First-principles data

Q: What does PBEsol give for Sr2Hg2InGa5 in C2?
A: The formation enthalpy is -0.42 eV/atom.

Q: What does r2SCAN+rVV10 give for In3 Mn1 Sr1 in Pm-3m (-1% axial strain in the [001] direction)?
A: The magnetic moment per atom is 0.00 μB per atom.

Q: What does MACE-MPA-0 (machine-learned potential) give for Sc2RhCoGa4 in Amm2?
A: The Hill shear modulus is 43.81 GPa, the isotropic Young's modulus in the Voigt–Reuss–Hill (VRH) scheme is 116.1 GPa, the isotropic Poisson ratio (VRH) is 0.325, the speed of sound (longitudinal, polycrystalline) is 4.973 km/s, the transverse acoustic velocity v_T in polycrystalline form is 2.531 km/s and the Debye temperature from elastic constants is 334.4 K.

Task: estimate the PET-MAD-S 1.6 (machine-learned potential) result for Hg1 Mg2 Te5 Zn2 in I-4m2.
Answer: formation enthalpy -0.70 eV/atom

Task: estimate the PBEsol result for Er1 Ir1 Si3 in I4mm (-0.8% axial strain in the [001] direction).
Answer: DOS within ~0.2 eV of E_F 1.610 states/eV per atom, DOS spin polarization near E_F -84.45 %, max. atomic spin moment m_s 2.472 μ_B, E_strained − E_unstrained 0.585 meV/atom and stress along the uniaxial loading direction (positive for tension) -1.324 GPa

Task: estimate the SevenNet-0 (machine-learned potential) result for Zr2FeSi3 in P63/mmc.
Answer: formation enthalpy -0.75 eV/atom

Task: estimate the PBEsol result for Co3 Ge4 Pd1 in C2/m (remark: without LO-TO splitting).
Answer: highest Γ-point phonon frequency 325 cm^-1

Task: estimate the r2SCAN result for Ag2 In1 Ni3 in C2 (at 20 GPa).
Answer: average volume per atom 12.8 Å³ per atom

Task: estimate the MVS result for Fe5Te4 in I4/m.
Answer: magnetic moment per atom 1.56 μB per atom

Task: estimate the PBEsol result for Al5 Cu1 Nb1 Ru5 in I-4m2.
Answer: min. optical phonon freq. at Γ (imag. as negative) 112.9 cm^-1

Task: estimate the PBEsol result for CoCuAl in I4mm (+1.5% uniaxial strain along [100]).
Answer: average volume per atom 11.6 Å³ per atom

Task: estimate the r2SCAN result for C3 Hf1 N3 Zr5 in Cm (-2.4% equibiaxial strain in (001)).
Answer: longest C–neighbour distance in the first coordination sphere 2.366 Å and ε_⊥ (normal to the (001) plane) 1.702 %

Task: estimate the r2SCAN result for Fe1 Pt4 Zn1 in P4/mmm.
Answer: magnetic moment per atom 0.67 μB per atom

Q: What does HSE06 give for CuV2O6 in P-1 (remark: doubtful: the cell's symmetry or starting geometry may have kept it from a lower structure)?
A: The computed band-gap energy is 3.30 eV.

Q: What does r2SCAN give for Co1 O3 Zr1 in R-3?
A: The max. atomic spin moment m_s is 2.638 μ_B.

Task: estimate the PBEsol result for Nb3 P8 Ta1 in P1 (+3.6% equibiaxial strain in (001)).
Answer: computed band-gap energy 0.00 eV

Task: estimate the r2SCAN result for C1 Ga1 Zr3 in Pm-3m.
Answer: average volume per atom 18.2 Å³ per atom

Q: What does rMS-RPBEl give for Co1 Fe1 in C2/m (remark: doubtful)?
A: The magnetic moment per atom is 1.99 μB per atom.
Experiment gives Co1 Fe1 (CsCl type (B2), Pm-3m) a saturation moment per atom of 2.35 μB (atomically ordered).

Q: What does PBEsol give for Co1 Ge1 La1 in P4/nmm (-2.25% (001) biaxial strain, out-of-plane dimension fixed)?
A: The magnetic moment per atom is 0.09 μB per atom.

Q: What does LDA (VWN) give for Ir2 Ni1 Si2 in P-3m1?
A: The DOS within ~0.2 eV of E_F is 0.547 states/eV per atom.

Task: estimate the PBEsol result for Co4 Ga3 Mn1 in Pmmm (+1.6% equibiaxial strain in (100)).
Answer: longest Mn–neighbour distance in the first coordination sphere 2.839 Å and ε_⊥ (normal to the (100) plane) -2.090 %

Q: What does TPSS give for Ge1 Mn3 Sn2 in P6/mmm (without spin polarization)?
A: The DOS within ~0.4 eV of E_F is 1.661 states/eV per atom and the E − E_FM (FM-initialized reference) is 412.5 meV per Mn atom.

Task: estimate the HSE12s result for HfMnPd6 in P4/mmm.
Answer: DOS within ~0.2 eV of E_F 0.353 states/eV per atom, DOS spin polarization near E_F -5.42 % and max. atomic spin moment m_s 4.593 μ_B

Q: What does r2SCAN+rVV10 give for Se8 Te2 W5 in P3m1?
A: The computed band-gap energy is 0.00 eV.

Task: estimate the EV93 result for As1 Mn1 Mo1 in P4/nmm (+3% strain along the [100] axis, no transverse cell relaxation).
Answer: magnetic moment per atom 0.00 μB per atom

Task: estimate the SG4 result for Ba4Bi2S in I4/mmm.
Answer: average volume per atom 43.1 Å³ per atom

Task: estimate the r2SCAN result for Hg1 Ir7 in Fm-3m (-1.5% equibiaxial strain in (111)).
Answer: DOS within ~0.2 eV of E_F 0.940 states/eV per atom, E_strained − E_unstrained 14.27 meV/atom and avg. in-plane stress (+ = tension) -10.57 GPa

Task: estimate the PET-MAD-S 1.6 (machine-learned potential) result for Ag6 F8 Sr1 in R-3.
Answer: Hill shear modulus 11.24 GPa, isotropic Young's modulus in the Voigt–Reuss–Hill (VRH) scheme 31.81 GPa, second-order elastic constant C11 72.56 GPa, second-order elastic constant C12 54.37 GPa, second-order elastic constant C13 58.34 GPa and second-order elastic constant C33 76.63 GPa

Q: What does MACE-MPA-0 (machine-learned potential) give for Hf1 Mo2 N2 V1 in Amm2?
A: The formation enthalpy is -0.69 eV/atom.

Task: estimate the SevenNet-0 (machine-learned potential) result for Na4 Np1 O5 in I4/m.
Answer: bulk modulus B 47 GPa

Task: estimate the PBEsol result for chromium monocarbide in Fm-3m (-1% equibiaxial strain in (001)) (remark: doubtful).
Answer: DOS spin polarization near E_F 33.58 % and max. atomic spin moment m_s 0.600 μ_B

Task: estimate the PBEsol result for potassium nickel trichloride in Pm-3m (constrained to the KHgCl3 lattice).
Answer: magnetic moment per atom 0.37 μB per atom